Simulation summary

GGA-PBEsol predicts that tetragonal ordered PbZr0.5Ti0.5O3 (space group I4/m) has a V/N of 12.9 Å^3/atom. GGA-PBEsol gives cubic Cu2TiO4 (space group Fd-3m) (pressurized to 10 GPa) a V/N of 9.9 Å^3/atom.